DFT results

Formula & Symmetry & Case & Functional & Remark & Result \\
\hline
In$_3$GaSb$_2$As$_2$ & No. 8 & - & DFT (PBEsol) & - & mean atomic volume 29.7 Å3/atom \\
Hf3AuAl3Si2 & P-62m & - & MACE-MPA-0 (machine-learned potential) & - & incompressibility 158 GPa \\
MgGa$_2$Ge$_2$ & No. 139 & - & DFT (PBEsol) & - & lowest ω$_{opt}$(Γ) (< 0 if imaginary) 28.79 cm^-1 \\
HgTl$_2$PbCl$_4$ & No. 12 & - & r2SCAN meta-GGA & without LO-TO splitting & highest phonon wavenumber at q = 0 (without LO–TO splitting) 194 cm^-1 \\
SrZn2F6 & C2/m & +2.4% biaxial strain in the (001) plane & DFT (PBEsol) & - & computed E$_g$^dir 4.675 eV \\
In$_3$GaP$_3$As & No. 6 & at 2 GPa & N12-SX & - & computed E$_g$^dir 1.601 eV \\
Al$_4$AuCu & No. 97 & - & DFT (PBEsol) & - & mean atomic volume 15.9 Å3/atom \\
Ni3SbSn2 & P6/mmm & - & rSCAN & - & DOS within ~0.2 eV of E$_F$ 0.644 states/eV per atom \\
LuScV$_2$O$_8$ & No. 82 & - & DFT (PBEsol) & - & mean atomic volume 10.7 Å3/atom \\
RbPtF$_6$ & No. 166 & - & HSE06 hybrid DFT & - & computed band gap 0.00 eV \\
RbScGeBr$_2$Cl$_4$ & No. 5 & - & DFT (PBEsol) & - & v$_t$ (polycrystal) 1.261 km/s; elastic Debye temperature θ$_D$ 133.0 K \\
HfTi$_3$Si$_2$C$_6$ & No. 156 & +1.5% biaxial strain in the (0001) plane, other dimensions held & r2SCAN meta-GGA & - & elastic strain energy 7.224 meV per atom; mean in-plane stress σ$_∥$ (positive = tensile) 5.930 GPa \\
TaPt$_2$ & No. 63 & +1.5% uniaxial strain along [100] & r2SCAN meta-GGA & - & DOS within ~0.2 eV of E$_F$ 0.358 states/eV per atom; elastic strain energy 3.774 meV per atom; uniaxial stress (+ tensile, − compressive) 4.956 GPa \\
Ru$_7$Cu & No. 225 & - & DFT-LDA & doubtful & DOS within ~0.2 eV of E$_F$ 1.387 states/eV per atom \\
ZrIr$_2$In & No. 47 & - & DFT (PBEsol) & - & lowest ω$_{opt}$(Γ) (< 0 if imaginary) 99.46 cm^-1; electron-phonon coupling constant λ 0.273; electron mean free path at 300 K 17.05 nm \\
orthorhombic Pt₂CuB & No. 74 & - & r2SCAN meta-GGA & - & mean atomic volume 12.8 Å3/atom \\